crystal; space group; case; theory; remark; ionization energy [eV]; measured
ordered InP0.6Sb0.4(100) surface; C2; 9.7 Å film; HSE06; -; 4.60; -
AlSnO3; P-31m; (10-10) surface, 8.6 Å film; r2SCAN; -; 7.35; -
SnSe5; C2/m; nanosheet, 4 layers; r²SCAN+D3(BJ); -; 5.93; -
NbNaK2Se4; -; (100)-oriented slab, about 12 Å thick (on the ordered crystal's own axes); HISS+SOC; -; 6.41; -
Ag2Ca3F8(100) surface; P2/m; 13.3 Å film; PBEsol; -; 5.53; -
Ba4SbBr5(110) surface; C2/m; 19.0 Å film; LDA; -; 4.15; -
InBP2(11-20) surface; R3m; 9.1 Å film; HISS; doubtful: this k-mesh is coarse for a metal; 5.46; -
LaAt3; -; I_At center (2-fold site) in a sheet, 1 in 24; LDA; -; 5.84; -
SnF3(001) surface; Fm-3m; 13.0 Å film; HSEsol; -; 8.46; -
ordered Si0.5Sn0.5(110) surface; I213; 10.1 Å film, hydrogen-capped; r²SCAN+rVV10; -; 4.59; -
Hf2TiS6; -; sheet; r2SCAN; -; 6.55; -
CuAlSeTe; Cc; (010) surface, 4.1 Å film; mTASK; -; 5.55; -
BaCaZnP2; Cmc21; (100) surface, 6.3 Å film; optPBE-vdW; -; 3.75; -
lead telluride(11-20) surface; P63/mmc; 9.0 Å film; PBEsol; -; 4.50; PbTe (Fm-3m): ionisation energy 4.9 eV (photoemission threshold)
tetragonal double perovskite AuAgCs2Cl6(100) surface; -; 10.8 Å film; LDA; -; 6.41; -
Cd4ZnS4Te; R3m; (11-20) surface, 8.3 Å film; vdW-DF-cx; -; 5.58; -
CdZn2S2Te; P3m1; (11-20) surface, 6.1 Å film; r2SCAN; -; 5.79; -
Ti2Hf3Se8Te2; -; nanosheet; HSE12s; -; 5.22; -
Ba2PN3(110) surface; Cmcm; 5.5 Å film; vdW-DF-cx; -; 2.58; -
InBiSb2Se6; Cm; nanosheet, 1 layer; r²SCAN+D3(BJ); doubtful; 5.60; -
CaHI; -; Sr substituting for Ca in a sheet, 25% Sr; SCAN; -; 6.82; -
ZrTaN3; Pnma; (001) surface, 12.0 Å film; HISS+SOC; -; 5.97; -
GaAuSe2(101) surface; P42/m; 13.2 Å film; r2SCAN; -; 6.13; -
RbKCaH4; I4mm; (100) surface, 6.6 Å film; LDA; -; 4.00; -
Ca2CdSbBi; Cmc21; (100) surface, 4.7 Å film; PBEsol; -; 4.46; -
K2BC3N3(010) surface; Fdd2; 6.6 Å film; LDA; -; 4.01; -
ordered RbCl0.8I0.2(100) surface; C2/m; 20.5 Å film; PBEsol; -; 4.34; -
silver nickelate(100) surface; C2/m; 15.6 Å film; HSE06; doubtful: this k-mesh is coarse for a metal; 6.10; -
Rb2Co2NiS4; Fmmm; (110) surface, 4.9 Å film; HSE12s; -; 3.39; -
PdRbCsS2(010) surface; Imm2; 11.0 Å film; mTASK; -; 3.51; -
YLiS2(100) surface; I41/amd; 10.8 Å film; HISS; -; 6.33; -
MgCd2Cl6; -; neutral Cl vacancy (next to 1 Cd and 2 Mg) in a sheet, 27-atom cell; MS1; doubtful; 5.20; -